Computed values

YRhTe (space group F$\bar{4}$3m) / r2SCAN meta-GGA / calculated minimum direct band gap 0.585 eV
BiSb3SeTe5 (space group R3m) / vdW-DF2 / calculated minimum direct band gap 0.161 eV